First-principles data

Task: estimate the r²SCAN result for tetragonal Rh₂SrGeSi (#129).
Answer: Sr 4d PDOS at EF (states/eV/Sr atom) 0.40, Rh 4d PDOS at EF (states/eV/Rh atom) 0.39, Ge 4s PDOS at EF (states/eV/Ge atom) 0.043, Ge 4p PDOS at EF (states/eV/Ge atom) 0.50 and Si 3p PDOS at EF (states/eV/Si atom) 0.31

Task: estimate the r²SCAN result for monoclinic PtPd₄Ti (#12).
Answer: Ti 3d PDOS at EF (states/eV/Ti atom) 1.02, Pd 4d PDOS at EF (states/eV/Pd atom) 0.35 and Pt 5d PDOS at EF (states/eV/Pt atom) 0.59

Task: estimate the r²SCAN result for Zr3IrZn2 (P-3m1).
Answer: Zr 4d PDOS at EF (states/eV/Zr atom) 0.86, Ir 5d PDOS at EF (states/eV/Ir atom) 0.77 and Zn 3d PDOS at EF (states/eV/Zn atom) 0.009

Q: What does r²SCAN give for LaMg2Cu (Cmcm)?
A: The La 5d PDOS at EF (states/eV/La atom) is 1.18, the La 4f PDOS at EF (states/eV/La atom) is 0.095 and the Cu 3d PDOS at EF (states/eV/Cu atom) is 0.046.

Task: estimate the r2SCAN+rVV10 result for Ac4RhPtBr2 (P2/m).
Answer: Ac 6d PDOS at EF (states/eV/Ac atom) 0.68, Ac 5f PDOS at EF (states/eV/Ac atom) 0.11, Rh 4d PDOS at EF (states/eV/Rh atom) 0.063, Pt 5d PDOS at EF (states/eV/Pt atom) 0.040 and Br 4p PDOS at EF (states/eV/Br atom) 0.036

Task: estimate the r²SCAN result for tetragonal LaCa₅ (#123).
Answer: Ca 3d PDOS at EF (states/eV/Ca atom) 0.66, La 5d PDOS at EF (states/eV/La atom) 1.27 and La 4f PDOS at EF (states/eV/La atom) 0.12

Task: estimate the r²SCAN result for PtSb (P21/m).
Answer: Pt 5d PDOS at EF (states/eV/Pt atom) 0.27, Sb 5s PDOS at EF (states/eV/Sb atom) 0.081 and Sb 5p PDOS at EF (states/eV/Sb atom) 0.41

Q: What does r²SCAN give for Sc4AuSbO (Cmcm)?
A: The Sc 3d PDOS at EF (states/eV/Sc atom) is 0.46, the Au 5d PDOS at EF (states/eV/Au atom) is 0.038, the Sb 5s PDOS at EF (states/eV/Sb atom) is 0.009, the Sb 5p PDOS at EF (states/eV/Sb atom) is 0.048 and the O 2p PDOS at EF (states/eV/O atom) is 0.023.

Task: estimate the r²SCAN result for FeRuIrSi (F-43m).
Answer: Fe 3d PDOS at EF (states/eV/Fe atom) 1.27, Ru 4d PDOS at EF (states/eV/Ru atom) 0.31, Ir 5d PDOS at EF (states/eV/Ir atom) 0.31 and Si 3p PDOS at EF (states/eV/Si atom) 0.097

Task: estimate the r²SCAN result for orthorhombic RhTiZrHf (#44).
Answer: Hf 5d PDOS at EF (states/eV/Hf atom) 0.52, Zr 4d PDOS at EF (states/eV/Zr atom) 0.80, Ti 3d PDOS at EF (states/eV/Ti atom) 0.86 and Rh 4d PDOS at EF (states/eV/Rh atom) 0.35

Q: What does r2SCAN+rVV10 give for tetragonal Bi₄Au₃CaBa₂ (#115)?
A: The Ba 5d PDOS at EF (states/eV/Ba atom) is 0.12, the Ca 3d PDOS at EF (states/eV/Ca atom) is 0.051, the Au 5d PDOS at EF (states/eV/Au atom) is 0.047, the Bi 6s PDOS at EF (states/eV/Bi atom) is 0.019 and the Bi 6p PDOS at EF (states/eV/Bi atom) is 0.20.

Task: estimate the r²SCAN result for CaMg4 (I4/m).
Answer: Ca 3d PDOS at EF (states/eV/Ca atom) 0.68

Q: What does r²SCAN give for La5B2N6 (C2/m)?
A: The La 5d PDOS at EF (states/eV/La atom) is 0.13, the La 4f PDOS at EF (states/eV/La atom) is 0.023, the B 2p PDOS at EF (states/eV/B atom) is 0.076 and the N 2p PDOS at EF (states/eV/N atom) is 0.038.

Q: What does r²SCAN give for tetragonal PdHf₄ (#139)?
A: The Hf 5d PDOS at EF (states/eV/Hf atom) is 0.84 and the Pd 4d PDOS at EF (states/eV/Pd atom) is 0.25.

Q: What does r²SCAN give for orthorhombic SnInMgSc (#47)?
A: The Sc 3d PDOS at EF (states/eV/Sc atom) is 0.79, the In 5s PDOS at EF (states/eV/In atom) is 0.097, the In 5p PDOS at EF (states/eV/In atom) is 0.31, the Sn 5s PDOS at EF (states/eV/Sn atom) is 0.079 and the Sn 5p PDOS at EF (states/eV/Sn atom) is 0.25.

Q: What does r²SCAN give for orthorhombic IrRhY₂Ge₂ (#26)?
A: The Y 4d PDOS at EF (states/eV/Y atom) is 0.37, the Rh 4d PDOS at EF (states/eV/Rh atom) is 0.33, the Ir 5d PDOS at EF (states/eV/Ir atom) is 0.32, the Ge 4s PDOS at EF (states/eV/Ge atom) is 0.024 and the Ge 4p PDOS at EF (states/eV/Ge atom) is 0.24.